a Ge vacancy near the interface of pseudomorphic Si0.75Ge0.25 on Si(001), 0.7 Å into the Si0.75Ge0.25 from interface 1, at a site bonded to 4 Si
functional: HISS
remark: one site in one model; shallow levels aren't counted; the defect moves or rebonds away from this site; a nearby site is lower; a lower state of another sort isn't counted
equilibrium charge state with EF = E_VBM of Si0.75Ge0.25: 1 e
thermodynamically stable charge state at EF = E_CBM in Si0.75Ge0.25: -2 e

a Si dangling bond (backed by three O) near the interface of SiO2 on Si0.75Ge0.25(110) strained to Si, 4.3 Å into the amorphous SiO2 from interface 2
functional: HISS
remark: one site in one model; shallow levels aren't counted
equilibrium charge state with EF = E_VBM of Si0.75Ge0.25: 1 e
thermodynamically stable charge state at EF = E_CBM in Si0.75Ge0.25: 0.00 e

In on Si's site near the interface of HfO2/SiO2 on Si0.75Ge0.25(001) strained to Si, 3.0 Å into the Si0.75Ge0.25 from interface 1, the upper (001) face of Si0.75Ge0.25 against SiO2
functional: DFT-HSE06
remark: one site in one model; shallow levels aren't counted
equilibrium charge state with EF = E_VBM of Si0.75Ge0.25: 0.00 e
thermodynamically stable charge state at EF = E_CBM in Si0.75Ge0.25: -1 e